crystal  symmetry  case  functional  density of electronic states g(E) within roughly 0.2 eV on either side of the Fermi level [states/eV per atom]
FeCeGe$_2$  Cmcm  on the lattice of CeFeSi2  DFT-r2SCAN  1.050
Hg$_3$Ir$_2$Sc$_3$  P-62m  -  vdW-DF-cx  0.653